DFT results

rhombohedral Cu3Co3Te2O12 (R-3) by r2SCAN+U → maximum local magnetic moment 2.59 Bohr magnetons, net magnetization 0.00 T, energy of the lowest non-ferromagnetic order relative to the ferromagnetic state -8 meV per magnetic atom
Y6O (Pnma) by DFT-r2SCAN → maximum local magnetic moment 0.16 Bohr magnetons, net magnetization 0.00 T, absolute spin polarisation at the Fermi level 0.00 %, energy of the lowest non-ferromagnetic order relative to the ferromagnetic state -20 meV per magnetic atom